DFT results

With r2SCAN meta-GGA, we obtain for monoclinic Sr₂InSn₂ [C2/m] an orbital-resolved DOS at EF for Sr 4d (eV⁻¹ per Sr atom) of 0.23, an orbital-resolved DOS at EF for In 5s (eV⁻¹ per In atom) of 0.064, an orbital-resolved DOS at EF for In 5p (eV⁻¹ per In atom) of 0.14, an orbital-resolved DOS at EF for Sn 5s (eV⁻¹ per Sn atom) of 0.026 and an orbital-resolved DOS at EF for Sn 5p (eV⁻¹ per Sn atom) of 0.26.
Calculations on monoclinic Ag₃Cu₄F₁₂ [C2/m] with r2SCAN+U yield an orbital-resolved DOS at EF for Ag 4d (eV⁻¹ per Ag atom) of 2.37, an orbital-resolved DOS at EF for Cu 3d (eV⁻¹ per Cu atom) of 0.047 and an orbital-resolved DOS at EF for F 2p (eV⁻¹ per F atom) of 0.28.
Calculations on monoclinic NbPt₈Al₂ [C2/m] with r2SCAN meta-GGA yield an orbital-resolved DOS at EF for Nb 4d (eV⁻¹ per Nb atom) of 0.67, an orbital-resolved DOS at EF for Pt 5d (eV⁻¹ per Pt atom) of 0.58 and an orbital-resolved DOS at EF for Al 3p (eV⁻¹ per Al atom) of 0.22.
With r2SCAN meta-GGA, we obtain for hexagonal Ca₂Pt₇Al₁₂ [P6̄] an orbital-resolved DOS at EF for Ca 3d (eV⁻¹ per Ca atom) of 0.28, an orbital-resolved DOS at EF for Pt 5d (eV⁻¹ per Pt atom) of 0.17 and an orbital-resolved DOS at EF for Al 3p (eV⁻¹ per Al atom) of 0.32.
Calculations on AgPd2S4 [Fd-3m] with r2SCAN meta-GGA yield an orbital-resolved DOS at EF for Ag 4d (eV⁻¹ per Ag atom) of 0.12, an orbital-resolved DOS at EF for Pd 4d (eV⁻¹ per Pd atom) of 0.81 and an orbital-resolved DOS at EF for S 3p (eV⁻¹ per S atom) of 0.62.
With r2SCAN meta-GGA, we obtain for trigonal Ba₃Mg₂Au₄Zn₂ [P3̄m1] an orbital-resolved DOS at EF for Ba 5d (eV⁻¹ per Ba atom) of 0.93, an orbital-resolved DOS at EF for Au 5d (eV⁻¹ per Au atom) of 0.042 and an orbital-resolved DOS at EF for Zn 3d (eV⁻¹ per Zn atom) of 0.005.
Calculations on monoclinic HfZr₄N [C2/c] with r2SCAN meta-GGA yield an orbital-resolved DOS at EF for Hf 5d (eV⁻¹ per Hf atom) of 0.64, an orbital-resolved DOS at EF for Zr 4d (eV⁻¹ per Zr atom) of 0.64 and an orbital-resolved DOS at EF for N 2p (eV⁻¹ per N atom) of 0.068.
With r2SCAN meta-GGA, we obtain for orthorhombic Fe₅Ga [Cmmm] an orbital-resolved DOS at EF for Fe 3d (eV⁻¹ per Fe atom) of 0.48, an orbital-resolved DOS at EF for Ga 4s (eV⁻¹ per Ga atom) of 0.054 and an orbital-resolved DOS at EF for Ga 4p (eV⁻¹ per Ga atom) of 0.22.